First-principles data

When NbP$_6$O$_{12}$ (R$\bar{3}$) (+2.4% biaxial strain in the (0001) plane) is calculated with r2SCAN meta-GGA, the DOS within ~0.4 eV of E$_F$ is 0.283 states/eV per atom.
When Ba$_4$Cu$_2$Au (P1) (P1 order) is calculated with r2SCAN+D4, the DOS within ~0.4 eV of E$_F$ is 0.779 states/eV per atom.
When FeIr$_3$ (Pm$\bar{3}$m) (+1.6% uniaxial strain along [001]) is calculated with BEEF-vdW, the DOS within ~0.4 eV of E$_F$ is 1.123 states/eV per atom, the largest atomic spin magnetic moment is 2.725 μB, the total energy per atom referenced to zero strain is 3.220 meV/atom and the uniaxial stress (tension positive) is 4.550 GPa.
When Co2O (Pnnm) (on the lattice of Co2N) is calculated with DFT (PBEsol), the DOS within ~0.4 eV of E$_F$ is 1.190 states/eV per atom, the spin polarization near E$_F$ is -52.19 % and the largest atomic spin magnetic moment is 1.796 μB.
We ran optB88-vdW on MoPdS4 (P21/c) and found that its DOS within ~0.4 eV of E$_F$ is 0.578 states/eV per atom.
When Sc$_2$Co$_3$In (P6$_3$/mmc) is calculated with DFT (PBEsol), the DOS within ~0.4 eV of E$_F$ is 1.073 states/eV per atom, the spin polarization near E$_F$ is -37.42 %, the VRH shear modulus G is 35.77 GPa, the E$_{Hill}$ is 98.00 GPa, the single-crystal elastic constant C11 is 209.5 GPa and the single-crystal elastic constant C12 is 95.07 GPa.
We ran r2SCAN meta-GGA on Zr$_3$TaC$_2$ (P$\bar{3}$m1) and found that its DOS within ~0.4 eV of E$_F$ is 0.695 states/eV per atom.
When Rb$_2$CrCl$_2$Br$_2$ (I4/mmm) (spins ferromagnetic) is calculated with r2SCAN meta-GGA, the DOS within ~0.4 eV of E$_F$ is 0.143 states/eV per atom, the spin polarization near E$_F$ is 100 % and the largest atomic spin magnetic moment is 3.585 μB.
We ran r2SCAN meta-GGA on La$_2$PdPtGa$_2$N$_2$ (P2$_1$/m) and found that its DOS within ~0.4 eV of E$_F$ is 0.322 states/eV per atom.
We ran DFT (PBEsol) on In$_5$Al$_3$N$_4$Sb$_4$ (R3m) and found that its DOS within ~0.4 eV of E$_F$ is 0.319 states/eV per atom.
When V4Rh4As3P (Pm) (on the lattice of Nb4Rh4As3P) is calculated with r2SCAN+rVV10, the DOS within ~0.4 eV of E$_F$ is 0.712 states/eV per atom, the spin polarization near E$_F$ is 22.40 % and the largest atomic spin magnetic moment is 1.827 μB.
When Pt$_4$PdNi$_7$ (P$\bar{1}$) is calculated with BEEF-vdW, the DOS within ~0.4 eV of E$_F$ is 1.405 states/eV per atom, the spin polarization near E$_F$ is -54.34 % and the largest atomic spin magnetic moment is 0.754 μB.
When FeZn$_{12}$ (Im$\bar{3}$) is calculated with mBEEF, the DOS within ~0.4 eV of E$_F$ is 0.341 states/eV per atom, the spin polarization near E$_F$ is -7.75 % and the largest atomic spin magnetic moment is 2.527 μB.
We ran v2-sregTM on Ru6In5Sn (Cmmm) and found that its DOS within ~0.4 eV of E$_F$ is 0.972 states/eV per atom.
When ordered TiTe$_{1.25}$S$_{0.75}$ (Cm) is calculated with r2SCAN+rVV10, the DOS within ~0.4 eV of E$_F$ is 0.381 states/eV per atom.
We ran HSE06 hybrid DFT on Hf$_8$Ni$_4$As$_3$P (Cm) (+1.5% biaxial strain in the (001) plane, other dimensions held) and found that its DOS within ~0.4 eV of E$_F$ is 0.460 states/eV per atom.